Calculated properties

Within Meep, on r2SCAN, cubic Hf₃MgN in Pm3̄m is found to have a wire-grid extinction ratio (ER) at λ = 365 nm of 29.1 dB and an optical transmission through the wire-grid polarizer (WGP) at 365 nm of 66 %.

Within r2SCAN's bands fitted to HSE06's (with spin-orbit coupling), B1 NSc is found to have an Eg used (HSE06+SOC) of 0.91 eV.

Within r2SCAN, rhombohedral CLi₂MgMo₆N₈ in R3m is found to have a net spin moment of 0.00 μB/atom.

Hf2TlC in P63/mmc (spin-orbit: if heavy) was studied in Ziman's formula (on r2SCAN's electron-phonon coupling, with PBEsol's spin-orbit correction), where its (1/ρ)(dρ/dT) of the phonon-limited resistivity at 300 K in r2SCAN with any SOC correction equals 0.384 % per K.

rhombohedral LiNbO₂ in R3m was studied in DD-r2SCANH with spin-orbit coupling, where its calculated band gap equals 2.49 eV.

rhombohedral AlAsTe₃ in R3m was studied in HSEsol, where its net spin moment equals 0.00 μB/atom.

Within r2SCAN, cubic CuLaZn₁₂ in Fm3̄c is found to have an atomic volume of 15.3 Å³ per atom.

Within r2SCAN+rVV10, rhombohedral S₂ScSn in R3̄m is found to have an atomic volume of 23.6 Å³ per atom.

Within r2SCAN+rVV10, trigonal O₂SeY₂ in P3̄m1 is found to have a B0 of 121 GPa.

NOF in Pnma was studied in r2SCAN+rVV10, where its atomic volume equals 13.0 Å³ per atom.

Within r2SCAN, trigonal CaCo₄Hf₄NiSb₆Ti in P3m1 is found to have a G of 68 GPa and a Young's modulus (Y) of 169 GPa.

Within r2SCAN, for the best-conducting or the mean polarisation, Ca4HoAl15 in R-3m (remark: above a zero of ε1 at 1.08 eV that is too damped to count) is found to have a first plasmon energy Ep (best-conducting or mean polarisation) of 14.37 eV.